{"compound": "tetragonal Pd6MgY", "space_group": "P4/mmm", "system": "on the lattice of CaMgPd6", "method": "HSE06", "computed bandgap energy [eV]": 0.00}
{"compound": "tetragonal Al2PtIr2FeTi2", "space_group": "P-4m2", "method": "PBEsol", "enthalpy of formation [eV/atom]": -0.87}
{"compound": "HgZnTe2", "space_group": "I-42d", "method": "HSE06", "computed bandgap energy [eV]": 0.95}
{"compound": "Ga-III", "method": "TM", "ρ0λ within the basal plane [10⁻¹⁶ Ω m²]": 5.498, "ρ × λ parallel to the c axis [10⁻¹⁶ Ω m²]": 4.518}
{"compound": "AgBO2", "space_group": "C2/c", "method": "LDA", "remark": "without LO-TO splitting", "highest phonon wavenumber at q = 0 (without LO–TO splitting) [cm⁻¹]": 1274}
{"compound": "hexagonal Pb5Mg", "space_group": "P-62m", "method": "TM", "volume [Å³/atom]": 28.5}
{"compound": "tetragonal NbHf2Te2", "space_group": "I4/mmm", "method": "PBEsol+DMFT", "computed bandgap energy [eV]": 0.00}
{"compound": "tetragonal NbFr2OF5", "space_group": "I4mm", "method": "PBEsol", "remark": "without LO-TO splitting", "highest phonon wavenumber at q = 0 (without LO–TO splitting) [cm⁻¹]": 870}
{"compound": "rhombohedral Al2RaBr6", "space_group": "R3", "method": "r2SCAN+D3(BJ)", "volume [Å³/atom]": 36.9}
{"compound": "tetragonal Al5IrTi", "space_group": "P4/mmm", "method": "PBEsol", "enthalpy of formation [eV/atom]": -0.53}
{"compound": "trigonal Al2GaP2As", "space_group": "P3m1", "system": "+2% uniaxial strain along [11-20]", "method": "r2SCAN", "average strain perpendicular to the loading direction [%]": -0.488}
{"compound": "tetragonal OsYGe3", "space_group": "I4mm", "method": "HSE06", "volume [Å³/atom]": 19.1}
{"compound": "monoclinic Bi2Ba2S5", "space_group": "C2/m", "method": "r2SCAN", "volume [Å³/atom]": 30.4}
{"compound": "tetragonal HgCdMg2Te4", "space_group": "I-4", "method": "PBEsol", "reciprocal of the direction-averaged inverse hole effective mass [m₀]": 0.244, "shear modulus (VRH average) [GPa]": 12.60, "E_Hill [GPa]": 34.09, "c11 [GPa]": 48.28, "c12 [GPa]": 33.26}
{"compound": "trigonal Ru3Si2", "space_group": "P-3m1", "method": "PBEsol", "intrinsic resistivity at 300 K [μΩ·cm]": 24.3}
{"compound": "monoclinic MoTaTi6Ge4", "space_group": "C2/m", "method": "PBEsol", "bulk modulus [GPa]": 156}
{"compound": "trigonal Zr4HfS3Se7", "space_group": "P3m1", "system": "+2% uniaxial strain along [11-20]", "method": "rVV10", "energy relative to the unstrained structure [meV atom⁻¹]": 3.199, "σ_uniaxial (tensile > 0) [GPa]": 2.015}
{"compound": "Sc2IrCo", "space_group": "Fm-3m", "method": "PBEsol", "magnetization M [Bohr magnetons per atom]": 0.06}
{"compound": "chalcopyrite AlGaN2", "method": "r2SCANh", "computed lowest direct band-gap energy E_dir [eV]": 4.148}
{"compound": "NaAgAl2S4", "space_group": "I-4", "method": "HSE06", "remark": "doubtful: two programs disagree under PBEsol", "volume [Å³/atom]": 22.1}
{"compound": "tetragonal SnAg4Sb", "space_group": "P4/mmm", "system": "+1.5% biaxial strain in the (110) plane", "method": "PET-MAD-S 1.6 (machine-learned potential)", "energy relative to the unstrained structure [meV atom⁻¹]": 2.484, "average in-plane stress (tensile positive) [GPa]": 1.274}
{"compound": "tetragonal Al3AgCu2", "space_group": "P4/mmm", "method": "PBEsol", "remark": "doubtful", "Drude plasma frequency for light polarized along c [eV]": 7.957, "ρ × λ parallel to the c axis [10⁻¹⁶ Ω m²]": 7.751}
{"compound": "HgMg2S2Se", "space_group": "R3m", "method": "PBEsol", "enthalpy of formation [eV/atom]": -0.98}
{"compound": "orthorhombic Al3Hg2ZnSc6", "space_group": "Cmmm", "method": "r2SCAN", "volume [Å³/atom]": 19.9}
{"compound": "orthorhombic AlGa3N2P2", "space_group": "Cmm2", "method": "PET-OMAD-S (machine-learned potential)", "shear modulus (VRH average) [GPa]": 61.27, "E_Hill [GPa]": 156.4, "polycrystalline Poisson's ratio ν (Hill average)": 0.276, "empirically estimated Vickers hardness [GPa]": 9.252, "polycrystalline longitudinal sound velocity [km/s]": 6.675, "isotropic aggregate VS [km/s]": 3.710}
{"compound": "orthorhombic Al2TiMg5", "space_group": "C222", "method": "MACE-MPA-0 (machine-learned potential)", "bulk modulus [GPa]": 55}
{"compound": "rhombohedral PtNiH6", "space_group": "R-3", "method": "LDA", "remark": "doubtful: it includes the strain energy of another functional's geometry", "enthalpy of formation [eV/atom]": -0.03}
{"compound": "tetragonal HfTe", "space_group": "I4_1md", "method": "LDA", "lowest zone-center optical phonon frequency (negative if imaginary) [cm⁻¹]": 94.09}
{"compound": "tetragonal TiZrBa2N4", "space_group": "I-4", "system": "on the lattice of Ba2HfZrN4", "method": "r2SCAN", "computed bandgap energy [eV]": 2.38}
{"compound": "Fe2CoIr6", "space_group": "P-31m", "system": "+4.5% biaxial strain in the (0001) plane", "method": "r2SCAN", "volume [Å³/atom]": 14.4}
{"compound": "Ga2TeSe", "space_group": "R3m", "method": "r2SCAN+D3(BJ)", "reciprocal of the direction-averaged inverse hole effective mass [m₀]": 0.272}
{"compound": "trigonal Os3As2", "space_group": "P-3m1", "method": "RPA@r2SCAN", "remark": "doubtful: it includes the strain energy of another functional's geometry", "enthalpy of formation [eV/atom]": 0.51}